Calculated properties

When carbon diffusing interstitially in cubic nickel disilicide (NiSi2) (Fm-3m) (at the highest-energy saddle point for 3D diffusion, C coordinated by 2 Si and 2 Ni) is calculated with DFT-r2SCAN, the minimum C-Si distance is 1.76 Å, the minimum C-Ni distance is 2.12 Å, the distance between the C atom and the closest Si site of the perfect lattice is 1.51 Å and the carbon hopping distance is 1.25 Å.
We ran DFT-r2SCAN on interstitial C in TiSi2 (Cmcm) (most stable site, C next to 3 Si and 2 Ti) and found that its minimum C-Si distance is 1.89 Å, its minimum C-Ti distance is 2.00 Å and its distance between the C atom and the closest Ti site of the perfect lattice is 1.79 Å.